First-principles data

Task: estimate the r2SCAN+D4 result for rhombohedral hafnium monochloride (R-3m).
Answer: net magnetic moment 0.00 μB/atom

Q: What does Boltzmann equation in r2SCAN+rVV10 give for tetragonal In2AsP (I-42d)?
A: The share of the lattice thermal conductivity that is tunnelling between modes at 300 K by the Boltzmann equation in r2SCAN is 0.67 %, the ratio of the best direction's lattice thermal conductivity to the worst's at 300 K by the Boltzmann equation in r2SCAN is 1.05, the lattice thermal conductivity in its worst direction at 300 K by the Boltzmann equation in r2SCAN is 33.79 W/(m K), the mean width of the phonons, as a share of their frequency, at 300 K by the Boltzmann equation in r2SCAN is 0.79 % and the mean lattice thermal conductivity at 300 K by the Boltzmann equation in r2SCAN is 34.97 W/(m K).

Q: What does r2SCAN give for CdAlAsSe (Pca21)?
A: The net magnetic moment is 0.00 μB/atom.

Q: What does linear response in r2SCAN give for hexagonal Sc3Si5 (P-62m)?
A: The electron-phonon coupling λ is 0.51.

Q: What does r2SCAN+rVV10 give for cubic Y3CBi (Pm-3m)?
A: The density is 6.89 g/cm³, the energy above competing phases is 18 meV/atom, the cohesive energy is 5.37 eV/atom and the states at Fermi level is 0.57 per eV per atom.

Q: What does Meep, on r2SCAN+rVV10 give for triclinic Ge2Te3 (P-1) (gap: own, wavelength: 365, period: 100, width: 30, height: 150)?
A: The wire-grid extinction ratio at 365 nm is 25.8 dB and the wire-grid transmittance at 365 nm is 67 %.

Task: estimate the r2SCAN result for tetragonal barium titanate(1 0 0) surface.
Answer: surface energy 1.18 J/m2

Q: What does r2SCAN, from the optical spectrum give for LaPtGa3 (I-4m2)?
A: The plasma energy of the free electrons is 4.94 eV.

Task: estimate the r2SCAN result for orthorhombic yttrium(III) telluride (Fddd).
Answer: density 5.26 g/cm³, energy above competing phases -97 meV/atom and cohesive energy 4.71 eV/atom

Q: What does r2SCAN give for orthorhombic Tb3Ni4Si4(1 0 7) surface (Immm) (non-spin-polarized)?
A: The work function is 4.00 eV.

Q: What does PBEsol, with the gap widened to HSE06's give for spinel cadmium indium sulfide?
A: The electronic permittivity with the gap widened to HSE06's is 6.3 and the static permittivity with the gap widened to HSE06's is 12.8.

Q: What does r2SCAN with the coupling to phonons give for hexagonal Ca2RhAl3 (P63/mmc)?
A: The Sommerfeld coefficient γ in r2SCAN, with any correction for spin-orbit coupling is 9.33 mJ/(mol K²).